compound, symmetry, system, method, remark, result
gas-phase dissociative ionization e⁻ + SnMe3Et → SnMe3 + C2H5⁺ + 2 e⁻, -, -, CCSD(T)//ωB97X-D3(BJ), not checked against measurements, 0 K thermochemical threshold energy 10.94 eV
MoF₆ on the fluorinated (111) surface of bixbyite Y₂O₃ carrying 3.1 bridging F atoms per nm², -, "undissociated, 0.52 molecules/nm²", ωB97M-V//r2SCAN+rVV10, "not checked against measurements; partly dissociated, with a bond stretched by over 18%; a bond of the surface opens", Ead (negative values indicate attraction to the surface) -3.04 eV
"α-Ga₂O₃ (R-3c) with 1.56 % of the Ga atoms substituted by Nb, i.e. 6.5×10²⁰ Nb per cm³", -, "periodic dopants in charge state q = 0, undoped lattice parameters from r2SCAN, w/o SOC", LAK on r2SCAN geometries, "the same calculation in HSE06 missed its lab check; dopant states pin the Fermi level, so the carrier count is an estimate", calculated doping-induced change in the separation of the host-like conduction and valence band edges 0.070 eV
amorphous GaZnO_x (Ga/Zn = 2/1), -, "Zn atom (bonded to 4 O; 3.00 Å from the defect) at an O vacancy with one H 2.2 Å away (charge -1; as H on metal; the missing O was bonded to 2 Ga and 1 Zn; the metals nearest to the vacant site are Ga at 1.2 Å, Zn at 1.9 Å, Ga at 2.4 Å, Ga at 2.7 Å and Zn at 3.1 Å)", r²SCAN, "not checked against measurements; a learned potential made the glass; metals trap two of the electrons; without the cell's charged background, about 0.2 eV higher per unit of positive charge; with the core hole its sign may differ", initial-state ΔBE(Zn 1s) vs. the Zn mean in the defect-free film -0.06 eV; initial-state Zn 1s core-level binding energy shift relative to the same atom in the defect-free structure 0.38 eV
ferroelectric orthorhombic HfO₂, -, "Y–Sr complex (Y_Hf–Sr_Hf), charge 0, spin 1/2, about C1 symmetry, nucleus: Hf with 7 O at 2.06 to 2.27 Å, 2.1 Å from the atom with the most spin", DD-PBE0 on HSE06 geometries, "a lower, rearranged state exists; the electron may be partly the host's own", ∫(ρ↑ − ρ↓) dV over the atom's Voronoi cell -0.011 electrons
Ge–Ge bond cleavage by water in the Ge cluster model GeH₂(GeH₃)-GeH₃ in the aqueous phase, -, "in neat water with 4 additional explicit waters, direct route without adduct formation", LC-ωPBE-D3(BJ)/SMD//B3LYP-D4, this method missed its lab check, "G(reactant complex) − G(separated reactants) at 25 °C 19.9 kJ mol⁻¹; free energy of transition state TS1 above the separated reactants, Ge-O formation, Ge-Ge breaking and transfer of 2 H, 25 °C 181.0 kJ mol⁻¹; relative Gibbs energy ΔG of the intermediate (bond cleaved, incoming group bound to the central atom, 25 °C, separated reactants as zero) 179.7 kJ mol⁻¹; ΔGPC relative to isolated reactants (T = 25 °C) 41.7 kJ mol⁻¹"
the gas-phase dissociation FeCl(CO)3 → Fe(CO)3 + Cl, -, -, CCSD(T)//ωB97X-D3(BJ), not checked against measurements; some of this molecule's thresholds have a large triples correction; a ground state's spin is unsure; spin-contaminated, D_0 3.60 eV
single-layer MoS₂ with an amorphous Al₂O₃ overlayer, -, S atom (bonded to 1 S at 2.02 Å and 3 Mo at 2.39 to 2.40 Å; bonded to the added S; 1.4 Å into the monolayer MoS2 from the interface) at S on O's site (charge +2; 0.6 Å into the amorphous Al2O3 from the interface) in a stack, PBEsol ΔSCF on HSE06+D3(BJ) geometries, atoms' shifts narrowly missed their lab check; one small model of the interface; includes a wider rearrangement of the stack; atoms move off their sites, S 2p XPS shift relative to the mean line of pristine monolayer MoS₂ 2.19 eV; initial-state part of the S 2p shift (relative to the mean line inside the monolayer MoS2 without the defect) 2.18 eV; final-state (screening) part of the S 2p shift (relative to the mean line inside the monolayer MoS2 without the defect) 0.01 eV
unsupported (1̄11) nanosheet comprising 6 cationic layers of m-HfO₂ (P21/c), -, "2 H₂O adsorbed per face, 2 Al for Hf and 1 O vacancy per 44 Å² cell, dopants in the second cation layer", r2SCAN on r2SCAN+rVV10 geometries, not checked against measurements, Al solution energy referenced to α-Al2O3 and m-HfO₂ 1.149 eV per Al
α-Al2O3, R-3c, "Ga on Al's site next to a vacancy of O, net spin 1 μB at charge -1 and 0 μB at charge -2", HSE06, "such barriers missed their lab check, and real ones can be far lower", "Eb,n (classical, CC diagram, q = -1 before capture) 0.08 eV; Marcus electron-capture barrier, q = -1 0.07 eV"
hydroxylated (0001) surface of wurtzite ZnO with 5.6 bridging OH groups per nm², -, "Cl atom (in Cl5Si2; bonded to Si; one of 5 alike) of reacted Si2Cl6 (split into Cl5Si2 (on O) and Cl (on Zn)), 0.92 nm⁻² coverage", r2SCAN+rVV10, the slab has an unscreened polarization field; other products may be lower, internuclear distance of the chlorine-silicon bond 2.04 Å; z − z(top heavy atom of the adsorbate-free surface) 4.5 Å
the gas-phase dissociative electron attachment e⁻ + Mo(vtms)(CO)5 → Mo(vtms)(CO)4⁻ + CO, -, vtms: vinyltrimethylsilane, ωB97M-V//ωB97X-D3(BJ), not checked against measurements, 0 K thermochemical threshold energy -0.21 eV
bare Pt(111), -, "reaction TiCl4 → TiCl3* + Cl* (dissociative adsorption), 1.07 nm² cell", r2SCAN+rVV10, not checked against measurements; its electronic state is in doubt, "energy of adsorption before reaction, with negative values for bound states -1.90 eV; energy of reaction, from isolated reactants to product -1.87 eV"
amorphous InGaO_x (In/Ga = 1/5), -, "Ga atom (neighbours O at 1.78, 1.91 and 1.92 Å; H at 1.59 Å; nearest metal Ga at 2.97 Å; 1.59 Å from the defect) at an O vacancy holding one H (charge +1; as H on metal; the missing O was bonded to 4 Ga; nearest metals Ga at 1.9 Å, Ga at 2.2 Å, Ga at 2.3 Å, Ga at 2.5 Å and Ga at 3.3 Å)", LAK on r2SCAN geometries, such values missed their lab check; a learned potential made the glass, ⁷¹Ga quadrupolar coupling constant C_Q 29.5 MHz; ηQ 0.72
(CH3)2NNH2 adsorbed on Mo(110) precovered with 1.1 PhMe per nm², -, 1.75 nm² of surface per periodic cell, optB88-vdW//rev-vdW-DF2, the same calculation in rev-vdW-DF2 missed its lab check on clean surfaces; the clean surface's cell may differ in width, change in E_ads with respect to the pristine surface (positive = less strongly bound) 0.23 eV
Si on Al's site near the interface of amorphous Al2O3 on amorphous SiO2, -, "1.7 Å into the amorphous Al2O3 from interface 2, at a site bonded to 4 O", r²SCAN, one site in one model; a metastable level in HSE06; includes a wider rearrangement of the stack; not converged with the cell's size; an unsure charge correction; the same calculation in HSE06 missed its lab check, "Et − Ev (0/-1), a-Al₂O₃ 2.88 eV"
wurtzite AlN with 12.5% Be and 12.5% Zr on the cation sublattice, -, "stress-free, single Al₃₆Be₆Zr₆N₄₈ special quasirandom structure, collective polarization reversal through the hexagonal-BN-like intermediate", r²SCAN, the same calculation in r2SCAN+rVV10 missed its lab check; real films switch at far lower fields, "homogeneous-switching coercive field from the path's steepest slope, forward 21.7 MV/cm; backward intrinsic coercive field (maximum-slope estimate from the switching path) 22.2 MV/cm"
HfZrO₄, Pc, "Y–Y complex (Y_Zr–Y_Zr), ordered alloy, ground-state structure in each charge state", DD-r2SCAN, not checked against measurements, "algebraically smallest eigenvalue of Pij, the elastic dipole tensor, in the 0 charge state (positive if the crystal expands) 11.6 eV; second-largest principal component of the elastic dipole tensor for charge state 0 (positive if the defect expands the lattice) 27.9 eV; largest principal value of the elastic dipole tensor in charge state 0 (positive for lattice expansion) 32.6 eV"
(101)-oriented α-cristobalite SiO₂ with surface concentrations of 2.4 × 10¹⁴ OSi(CH3)3/cm² and 2.4 × 10¹⁴ OH/cm², -, "C atom (in a molecule with no bond to the surface; bonded to H and 2 C; one of 5 alike) of intact adsorbed benzaldehyde, 0.61 nm⁻² coverage", r2SCAN ΔSCF on r2SCAN+rVV10 geometries, "its lab check passed, but had no case like this; one of several forms of this termination; at best metastable, as a reacted form is lower", "C 1s binding energy (referenced to the vacuum level of the adsorbate-free surface, calibrated to one measured line) 290.24 eV"
α-GaN, -, "Zn–F complex (Zn_Ga–F_N), lowest-energy configuration for each charge state", HSE06, not checked against measurements, "ΔE^f (q = +1, EF = Ev, hydrostatic, ΔV/V0 = -1.5%) 122 meV; ΔE^f (q = +1, EF = Ev, hydrostatic, ΔV/V0 = +1.5%) -123 meV; formation energy at -2% (001) biaxial strain relative to the unstrained crystal, charge state +1, Fermi level at the valence band maximum 300 meV; formation energy at +2% (001) biaxial strain relative to the unstrained crystal, charge state +1, Fermi level at the valence band maximum -206 meV; ΔE_form (-1% strain, uniaxial stress ∥ [100], q = +1, EF at VBM, most stable orientation) 89 meV; ΔE_form (+1% strain, uniaxial stress ∥ [100], q = +1, EF at VBM, most stable orientation) -22 meV"
0.25 ML O(hcp)/Ru(0001)-(2×2), -, "C atom (bonded to 2 H, N and C; one of 2 alike) of intact adsorbed HNEt2, 0.99 nm⁻² coverage", r2SCAN ΔSCF on r2SCAN+rVV10 geometries, not checked against measurements, "core-level C 1s binding-energy shift (relative to C bonded to 2 H, N and C in gaseous HNEt2, after adding the adsorbate-free surface's work function) -0.61 eV; initial-state part of the C 1s shift (relative to C bonded to 2 H, N and C in gaseous HNEt2, after adding the adsorbate-free surface's work function) 1.43 eV; final-state (screening) part of the C 1s shift (relative to C bonded to 2 H, N and C in gaseous HNEt2, after adding the adsorbate-free surface's work function) -2.04 eV"
Ir, Fm3̄m, "(111) cleavage through a layer of substitutional Ga on Ir sites, Ga areal density 3.91 nm⁻², i.e. 1 per 4 in-plane primitive cells, uncharged cell, interlayer spacing 2.22 Å at the cut", RPBE on rescaled r2SCAN geometries, not checked against measurements, Griffith work of fracture after relaxation (both fracture surfaces together) 3.81 J m⁻²
w-InN, -, Ag-on-In substitution, r²SCAN, -, distance between Ag and its nearest neighbor N in the +2 charge state 2.03 Å; off-center displacement of Ag (charge state +2) 0.78 Å; distance between Ag and its nearest neighbor N in the +1 charge state 2.18 Å; off-center displacement of Ag (charge state +1) 0.02 Å
polar orthorhombic (Pca21) HfO₂ with Mg on 3.12% of the cation sites and W on 3.12% of the cation sites, -, "zero stress, one Hf₃₀MgWO₆₄ special quasirandom structure (SQS)", HSE06, not checked against measurements, unit-cell parameter a 5.244 Å; b lattice parameter 5.026 Å; lattice constant c 5.057 Å